Computed values

According to r2SCAN, Cu2MnS3 (C2/m) has an average partial charge on copper by Bader partitioning of 0.56 e, an average partial charge on manganese by Bader partitioning of 1.28 e and an average partial charge on sulfur by Bader partitioning of -0.80 e.
At the r2SCAN level, Ti3NiIr2In2Al (Amm2) shows an average partial charge on titanium by Bader partitioning of 1.45 e, an average partial charge on nickel by Bader partitioning of -1.61 e, an average partial charge on iridium by Bader partitioning of -2.22 e, an average partial charge on indium by Bader partitioning of -0.01 e and an average partial charge on aluminum by Bader partitioning of 1.71 e.
According to r2SCAN, LaPt3Al2 (Cmcm) has an average partial charge on lanthanum by Bader partitioning of 1.71 e, an average partial charge on platinum by Bader partitioning of -1.93 e and an average partial charge on aluminum by Bader partitioning of 2.04 e.
According to r2SCAN, Fe7Ni5P4 (P1) has an average partial charge on iron by Bader partitioning of 0.42 e, an average partial charge on nickel by Bader partitioning of 0.00 e and an average partial charge on phosphorus by Bader partitioning of -0.74 e.
According to r²SCAN+rVV10, C19H11Cl2MnN3 (P-1) has an average partial charge on manganese by Bader partitioning of 1.43 e, an average partial charge on carbon by Bader partitioning of 0.16 e, an average partial charge on nitrogen by Bader partitioning of -1.36 e, an average partial charge on hydrogen by Bader partitioning of 0.10 e and an average partial charge on chlorine by Bader partitioning of -0.75 e.
At the r²SCAN+U level, Ruddlesden–Popper Ca3Mn2O7 (Cmc21) shows an average partial charge on calcium by Bader partitioning of 1.59 e, an average partial charge on manganese by Bader partitioning of 2.01 e and an average partial charge on oxygen by Bader partitioning of -1.26 e.
According to r2SCAN, CaY2Pd3Al3 (Amm2) has an average partial charge on calcium by Bader partitioning of 1.34 e, an average partial charge on yttrium by Bader partitioning of 1.66 e, an average partial charge on palladium by Bader partitioning of -2.24 e and an average partial charge on aluminum by Bader partitioning of 0.69 e.
According to r²SCAN+rVV10, K3Ce3US8 (R-3m) has an average partial charge on potassium by Bader partitioning of 0.82 e, an average partial charge on cerium by Bader partitioning of 1.89 e, an average partial charge on uranium by Bader partitioning of 2.12 e and an average partial charge on sulfur by Bader partitioning of -1.28 e.
According to r2SCAN, BaCuSi3 (I4mm) has an average partial charge on barium by Bader partitioning of 1.22 e, an average partial charge on copper by Bader partitioning of -0.33 e and an average partial charge on silicon by Bader partitioning of -0.30 e.
According to r²SCAN+rVV10, SrIn2NpCl8 (P2/m) has an average partial charge on strontium by Bader partitioning of 1.65 e, an average partial charge on indium by Bader partitioning of 1.04 e, an average partial charge on neptunium by Bader partitioning of 2.16 e and an average partial charge on chlorine by Bader partitioning of -0.73 e.
According to r²SCAN+rVV10, C7H5NO5Pb (P21/c) has an average partial charge on nitrogen by Bader partitioning of -1.34 e, an average partial charge on hydrogen by Bader partitioning of 0.33 e, an average partial charge on lead by Bader partitioning of 1.50 e, an average partial charge on carbon by Bader partitioning of 0.65 e and an average partial charge on oxygen by Bader partitioning of -1.27 e.
At the r2SCAN level, pyrochlore Tb2Sn2O7 shows an average partial charge on terbium by Bader partitioning of 2.24 e, an average partial charge on tin by Bader partitioning of 2.58 e and an average partial charge on oxygen by Bader partitioning of -1.38 e.
According to r2SCAN, ZrNb2Sn (Cmcm) has an average partial charge on zirconium by Bader partitioning of 1.25 e, an average partial charge on niobium by Bader partitioning of 0.17 e and an average partial charge on tin by Bader partitioning of -1.59 e.
At the r2SCAN level, Sc6ZnP2 (P-62m) shows an average partial charge on scandium by Bader partitioning of 1.23 e, an average partial charge on zinc by Bader partitioning of -2.79 e and an average partial charge on phosphorus by Bader partitioning of -2.28 e.
At the r2SCAN level, NbRu (Pmma) shows an average partial charge on niobium by Bader partitioning of 1.13 e and an average partial charge on ruthenium by Bader partitioning of -1.13 e.
According to r²SCAN+rVV10, C18H22Br4Hg2S2 (P-1) has an average partial charge on mercury by Bader partitioning of 0.68 e, an average partial charge on carbon by Bader partitioning of -0.04 e, an average partial charge on hydrogen by Bader partitioning of 0.05 e, an average partial charge on sulfur by Bader partitioning of 0.05 e and an average partial charge on bromine by Bader partitioning of -0.48 e.